- CHOH adsorbed on Mo(110) already carrying 1.8 CH$_2$CHCHCH$_2$ adsorbates per square nanometre, 1.12 nm² of surface per periodic cell: optB88-vdW//rev-vdW-DF2 (remark: the same calculation in rev-vdW-DF2 missed its lab check on clean surfaces; an adsorbed state may be short-lived; the layer has a lower arrangement that the search missed) shift in adsorption energy vs. the clean surface (positive if weaker) 0.10 eV